Simulation summary

We ran HSE06 hybrid DFT on Cs4B6Sb11 [C2/m, no. 12] and found that its calculated band gap is 0.89 eV.

When Na2MgNb4O8 [P2/m, no. 10] is calculated with HSE06 hybrid DFT, the calculated band gap is 2.19 eV.

When PbTiO3 [Cmcm] is calculated with G0W0 with spin-orbit coupling, the calculated band gap is 3.41 eV.

When Al2Ti2GeO9 [R-3c, no. 167] is calculated with DD-RSH-CAM with spin-orbit coupling, the calculated band gap is 5.99 eV.